Calculated properties

Calculations on monoclinic Y6CN2O3 [C2/m, #12] with SevenNet-0 (machine-learned potential) yield a shear sound speed (polycrystalline) of 3.509 km/s and a Debye temperature (elastic) of 475.9 K.
With PET-OMat-S (machine-learned potential), we obtain for rhombohedral ZrCu3NiGa [R3m, #160] a Debye temperature (elastic) of 326.6 K.
Calculations on tetragonal NbSbO5 [P4/n, #85] with r²SCAN yield a direction-averaged hole mass mh (harmonic mean) of 3.347 m₀.
Calculations on rhombohedral ordered Zn0.6Hg0.4Te [R3m, #160] with SCAN0 yield a calculated energy band gap of 1.59 eV.
With PBEsol, we obtain for rhombohedral ordered In0.75Al0.25P0.75Sb0.25 [R3m, #160] (shear strain of +3.38% between the [0001] and [11-20] directions) a lowest optical phonon frequency at Γ (imaginary shown as negative) of 30.78 cm^-1.
Calculations on CsCl-type RhIn [Pm-3m, #221] (+1.6% (110) biaxial strain, out-of-plane dimension fixed) with HSE06 yield a density of electronic states g(E) within roughly 0.2 eV on either side of the Fermi level of 0.440 states/eV per atom, an avg. Fermi velocity vF of 5.053 10⁵ m/s, a strain energy of 9.635 meV per atom and a mean in-plane normal stress in the tension-positive convention of 5.517 GPa.
Calculations on cubic RbKNaAs [F-43m, #216] with WC yield a calculated Eg (direct) of 0.592 eV.
Calculations on MgHgZnSe3 [Cm] with PET-OMAD-S (machine-learned potential) (remark: without LO-TO splitting) yield a top zone-centre optical mode of 281 cm^-1.
With r²SCAN, we obtain for tetragonal Cu3Ag [I4/mmm, #139] (cell parameters taken from Pd3Ag) an out-of-plane (c-axis) ρλ product of 8.034 10⁻¹⁶ Ω m².
Calculations on orthorhombic PtCd3 [Pmmm, #47] with r²SCAN yield a ρ(300 K) of 8.1 μΩ·cm.
Calculations on Ba2AuP [Fm-3m] (-0.75% biaxial strain in the (111) plane) with LDA yield a calculated energy band gap of 0.51 eV.
With PBEsol, we obtain for trigonal Ti6N2O [P-31m, #162] a calculated energy band gap of 0.00 eV.